Crystal, Space group, Case, Theory, Remark, Result
c-In2O3, -, "Cd_In defect, charge +1, spin 1, on the In site with 6 O at a mean 2.19 Å, about C2 symmetry, nucleus: In with 6 O at 2.12 to 2.29 Å, 2.29 Å from the atom with the most spin, mean of 2 alike", HSE, "a lower, rearranged state exists", indium-115 quadrupole coupling constant eQV_zz/h 198 MHz; asymmetry parameter η 0.49; integrated spin magnetization in the atom's Voronoi volume -0.006 electrons; integrated s spin density inside the atomic PAW sphere -0.003 electrons; net p-electron spin within the atom's projector augmented-wave sphere -0.004 electrons; d-projected spin magnetization within the atom's PAW sphere -0.001 electrons
monoclinic HfO2, P21/c, "In on Hf's site next to N on O's site, charge +3, spin 1/2, on the O site with 3 Hf at a mean 2.08 Å, about C1 symmetry, nucleus: In with 6 O at 2.07 to 2.26 Å, part of the defect, 2.93 Å from the atom with the most spin", PBEsol on HSE06 geometries, -, indium-115 quadrupole coupling constant eQV_zz/h 135 MHz; integrated spin magnetization in the atom's Voronoi volume 0.000 electrons
rutile SnO2, P42/mnm, "Ga on Sn's site next to In on Sn's site, charge -1, spin 1/2, about Cs symmetry, nucleus: In with 6 O at 2.11 to 2.28 Å, part of the defect, 2.28 Å from the atom with the most spin", r²SCAN on HSE06 geometries, -, indium-115 quadrupole coupling constant eQV_zz/h 142 MHz; integrated spin magnetization in the atom's Voronoi volume -0.005 electrons